DFT results

Q: What does hybrid DFT (HSE06) give for N on O's site next to a vacancy of O in monoclinic HfO2 (P21/c) (on the O site with 3 Hf neighbours at a mean 2.08 Å and the O site with 3 Hf neighbours at a mean 2.08 Å, net spin 0 μB at charge +3 and 1 μB at charge +2, in a metastable form at charge +2) (remark: one charge is never the lowest (negative U); such barriers missed their lab check, and real ones can be far lower)?
A: The Marcus barrier height for electron trapping at the defect with charge +3 is 0.12 eV.

Task: estimate the DD-PBE0 on HSE06 geometries result for S on C's site next to a vacancy of Si in 4H-SiC (P63mc) (4H polytype, charge -1, spin 1/2, on the hexagonal site of C and the quasi-cubic site of Si, about C1 symmetry, nucleus: Si with 4 C at 1.84 to 1.91 Å, 1.84 Å from the atom with the most spin) (remark: the isotropic part lacks core polarization).
Answer: isotropic part of the ²⁹Si hyperfine tensor 30.6 MHz and axial component b of the ²⁹Si hyperfine tensor (A∥ = a + 2b) 0.51 MHz

Task: estimate the r²SCAN ΔSCF on r²SCAN+rVV10 geometries result for an O atom (in C5CrO5; bonded to C; 2.7 Å above the adsorbate-free surface's top heavy atom; one of 4 alike) of the adsorbed product of the step Cr(CO)6 → Cr(CO)5* + CO on hydroxylated α-Al2O3(0001), with 15.3 bridging OH per nm² (coverage 0.73 per nm²) (remark: not checked against measurements; the product may have lower forms).
Answer: ΔBE(O 1s) vs. O bonded to C in Cr(CO)₆(g) -2.10 eV, initial-state contribution to the O 1s core-level shift relative to O bonded to C in gas-phase Cr(CO)₆ -1.20 eV and final-state relaxation contribution to the O 1s chemical shift from oxygen bonded to carbon in the free Cr(CO)₆ molecule -0.90 eV

Q: What does DFT (PBEsol) give for Ag substituting for Ir at the Σ3 (111)[1-10] symmetric tilt grain boundary in CsCl-type IrAl (one solute atom per 0.62 nm²) (remark: not checked against measurements)?
A: The lowest segregation energy, referenced to a substitutional site in bulk IrAl (negative values favour segregation) is -0.87 eV.

Task: estimate the r²SCAN molecular dynamics result for the recoil ejection of MoCl from the surface of initially bare Mo(100), then modified (added Cl: 5.1 per nm²) (kick along the outward normal to the group MoCl as a whole with ligands that it shared with its neighbours, which has 9 Mo-Mo and 1 Cl-Mo bonds to the surface and whose Mo lies 2.12 Å below the highest atom, 0.79 nm² cell at 0 K, one trajectory after a recoil of 8.187 eV).
Answer: attractive force drawing MoCl back to the surface after 176.04 fs 0.83 eV/Å and attractive force drawing MoCl back to the surface after 229.62 fs 0.40 eV/Å

Task: estimate the rev-vdW-DF2 on r²SCAN+rVV10 geometries result for the reaction P=O + HCl → P(Cl)-OH of one molecule with one P=O bond in borophosphosilicate glass with three B and two P to 14 Si (modelled as Si28B6P4O75) (at one 1.45 Å bond picked for a low transition state, with the attacked P bonded to 4 O, and the double bond's O to 1 P) (remark: the same calculation in r2SCAN+rVV10 missed its lab check on reaction energies; the glass is a bond-switching model).
Answer: ΔrE relative to the infinitely separated molecule and glass, negative if exoergic 0.33 eV

Task: estimate the LAK on r²SCAN geometries result for an O atom (bonded to 4 In; 3.10 Å from the defect) at an O vacancy holding one H (charge +1; as H on metal; the missing O was bonded to 4 In; nearest metals In at 1.9 Å, In at 2.1 Å, In at 2.4 Å, In at 2.6 Å and In at 3.3 Å) in amorphous In-Zn mixed oxide with a molar In-to-Zn ratio of 2:1 (remark: such values missed their lab check; a learned potential made the glass).
Answer: nuclear quadrupole coupling constant C_Q of ¹⁷O 2.01 MHz

Task: estimate the DFT (r2SCAN) result for an ordered alloy formed by replacing 1 out of every 8 Ti atoms with Ir in NTi (Fm3̄m, No. 225) (neutral Ti7IrN8 cell of symmetry Fm-3m, in tension along [100], other stresses relaxed).
Answer: length of the most stretched Ir–N bond at 25% tensile strain 3.065 Å and length of the most stretched Ir–N bond at 27.5% tensile strain 3.124 Å

Q: What does harmonic transition-state theory on RPBE//rev-vdW-DF2 give for the reaction Ni(CH2CHCH2)(Cp)* → Ni(Cp)* + CH2CHCH2* on Ni-terminated δ-Ni2Si(100) (axes b < a < c) precovered with 1.9 CH2CHCH2 per nm² (slab area 1.05 × 10⁻¹⁴ cm² per cell) (remark: the layer rearranges into a higher form than its reference, and a lower one may exist; an adsorbate's ring lies on the surface, and has nearly left its metal; no saddle was found on the path; may be too fast, as any rise to the separated fragments isn't counted; the reactant is unbound in this method, so this means little)?
A: The lg(k_fwd/s⁻¹) at 200 °C is 10.7, the lg(k_fwd/s⁻¹) at 300 °C is 11.4 and the lg(k_fwd/s⁻¹) at 400 °C is 11.9.

Task: estimate the r²SCAN ΔSCF result for Al on a lattice site adjacent to a Li interstitial (Al_Ge–Liᵢ) in diamond-cubic Ge (Fd3̄m, No. 227) (at the measured lattice, charge 0, atom: Al with 4 Ge at 2.41 to 2.49 Å and 1 Li at 2.55 Å, part of the defect) (remark: such values missed their lab check, which had only other elements; one k-point can split like atoms by about 0.3 eV).
Answer: Al 2p core-level shift with respect to Al_Ge in the -1 charge state 0.39 eV, initial-state Al 2p binding-energy shift with respect to the Al_Ge defect with charge -1 0.39 eV and final-state contribution to the Al 2p core-level shift relative to Al on the Ge site in charge state -1 0.00 eV

Q: What does HSE06 on r²SCAN geometries give for an O atom (bonded to 5 Zn; to 4 Zn without the defect; 2.90 Å from the defect) at interstitial H (charge -1; as H on metal; nearest metals Zn at 1.6 Å, Zn at 2.0 Å, Zn at 2.4 Å, Ga at 2.5 Å and Ga at 2.9 Å) in amorphous Ga-Zn oxide (Ga:Zn = 1:2) (remark: such values missed their lab check; a learned potential made the glass; usually not the lowest form at this charge; includes a lasting rearrangement of the glass)?
A: The nuclear quadrupole coupling constant C_Q of ¹⁷O is -1.10 MHz.

Task: estimate the DFT (r2SCAN) result for the Ni_Cu–S_Cu defect pair in Cu (Fm3̄m, No. 225) (108-site supercell, pair separation 2.21 Å, lattice-site separation 2.53 Å, 4 common host neighbors).
Answer: atomic magnetic moment of nickel 0.00 μB and atomic magnetic moment of sulfur 0.00 μB

Q: What does rev-vdW-DF2 give for an adsorbed bismuth cluster of 2 atoms on single-layer MoTe₂ (adsorption only, no surface reaction) (remark: the same calculation in r2SCAN+rVV10 missed its lab check)?
A: The heaped or upright minus flat-lying energy difference is 0.10 eV.

Task: estimate the r²SCAN+rVV10 with HSE06 band edges result for a substitutional Cu impurity at the Hf site (CuHf) in 1T-HfS₂ (each chemical potential set to the energy per atom of the pure element) (remark: not checked against measurements).
Answer: E_form (EF at midgap) 6.47 eV and preferred defect charge q with the electron chemical potential at mid-gap -1 e

Task: estimate the RPBE//r²SCAN+rVV10 result for the etch step *RuF + *F → RuF2(g) (the Ru is an adatom, and takes F from the terrace) on RuAl(110) with 1.0 F per nm² on its terrace (1.00 nm² cell) (remark: not checked against measurements; its electronic state is in doubt; r2SCAN+rVV10's magnetism here may be an artefact; the product is barely a minimum).
Answer: E_rxn to the adsorbed product state 0.70 eV

Q: What does r²SCAN ΔSCF on HSE06 geometries give for a Hf atom (bonded to 7 O at 2.00 to 2.80 Å; 4.0 Å from the defect's centre; 1.5 Å into the monoclinic HfO2 from the interface) at an O vacancy with added N (charge +3; 0.6 Å into the amorphous SiO2 from the interface) in a stack of monoclinic-phase (001) HfO₂ on top of a-SiO₂ (remark: atoms' shifts narrowly missed their lab check; one small model of the interface; includes a wider rearrangement of the stack; atoms move off their sites; the atoms were relaxed in a higher electronic state; the frozen core made Hf's shifts 21% too large in test molecules)?
A: The Hf 4f BE shift vs. the same atom without the defect is 0.89 eV.